{"formula": "Pb₆STe₂Se₃", "sg": "C2/m, No. 12", "xc": "DFT-LDA", "remark": "doubtful: it includes the strain energy of another functional's geometry", "enthalpy of mixing ΔH_mix from the C2/m end members Pb₆STe₅ and Pb₆SSe₅ [meV per atom]": 2.596}
{"formula": "Pb6STe4Se", "sg": "Cm", "xc": "DFT (PBEsol)", "enthalpy of mixing ΔH_mix from the C2/m end members Pb₆STe₅ and Pb₆SSe₅ [meV per atom]": 3.065}